Computed values

Crystal & Symmetry & Case & Theory & Result \\
\hline
La$_3$Ga$_4$Ge$_4$ & Immm, No. 71 & - & r2SCAN+rVV10 & crystallographic density D$_x$ 6.67 g/cm^3; E$_{hull}$ (compound itself excluded from the hull) 106 meV per atom; atomization energy per atom 4.35 eV/atom; D(E$_F$) 0.42 per eV per atom \\
ScRuZn$_2$ & Fm$\bar{3}$m, No. 225 & neutral Sc vacancy ($\mathrm{V_{Sc}}$) & r²SCAN & M$_{tot}$(with vacancy) − M$_{tot}$(pristine) 0.00 μ_B \\
Zr2O & P-31m & (0001) surface & r²SCAN & work function 3.9 eV \\
Sc$_3$ZnN & Pm$\bar{3}$m, No. 221 & - & r²SCAN & net magnetic moment μ 0.0 μB per atom \\
Ba$_3$CaNb$_2$O$_9$ & P$\bar{3}$m1, No. 164 & - & HSE & calculated minimum vertical gap between the valence and conduction bands 4.45 eV; calculated SOC-corrected band gap 4.29 eV \\
TlNiS & P2$_1$/c, No. 14 & - & r2SCAN+rVV10 & crystallographic density D$_x$ 7.95 g/cm^3; E$_{hull}$ (compound itself excluded from the hull) 52 meV per atom; atomization energy per atom 3.80 eV/atom; D(E$_F$) 0.05 per eV per atom \\
Ge2As2Se5 & P-3m1 & interstitial N & r2SCAN+rVV10, against HSE06's band edges & deepest defect energy level (above the VBM or below the CBM, whichever is closer) 0.21 eV \\
Bi2Si2O7 & C2/m & - & r2SCAN, of the electrons alone, at long wavelengths & refractive index 1.994; n$_{max}$ − n$_{min}$ 0.144 \\
Lu$_2$OsIr$_3$ & P6$_3$/mmc, No. 194 & - & r2SCAN+rVV10 & net magnetic moment μ 0.0 μB per atom \\
IrZn$_{15}$ & P$\bar{6}$m2, No. 187 & O interstitial defect ($\mathrm{O_{i}}$) & r²SCAN & binding energy of a single interstitial O atom 1.68 eV; excess volume of the cell with one added O atom over the pristine cell 13.1 Å3; M$_{tot}$(host cell + one O atom) − M$_{tot}$(host cell) 0.00 μ_B \\
BaFe$_4$O$_7$ & P6$_3$/m, No. 176 & - & r²SCAN & formation energy per atom -2.0 eV/atom \\
BeCN2 & I-4m2 & interstitial Sb & the study of a defect (r2SCAN, against HSE06's band edges) & defect formation energy at mid-gap under the most favorable growth conditions 7.34 eV; energy to form the interstitial from its elemental reservoir at a mid-gap Fermi level 7.34 eV \\